Compound & Space group & Case & Method & Remark & Potential energy over the perfect crystal's (at the trajectory's highest frame) [eV] \\
\hline
SiGe & F-43m, #216 & primary knock-on silicon atom, 10.9 eV PKA bonded to 4 Ge, 144-atom supercell, 0 K, recoil along [0.34 0.92 -1], 49° from the direction to a bonded neighbor, impact parameter 1.0 Å relative to the Si atom 3.8 Å ahead, single trajectory & PBEsol on r²SCAN geometries & not checked against measurements & 7.70 \\
MgO & Fm-3m, #225 & primary knock-on oxygen atom, single 35.7 eV recoil along [0.59 -0.85 -1] in a 184-atom cell at 0 K, 6-fold Mg coordination, launched 46° from the vector to a bonded neighbour, initial line of flight passing 0.8 Å from the Mg atom 3.5 Å ahead & HSE06 on r²SCAN geometries & not checked against measurements & 27.33 \\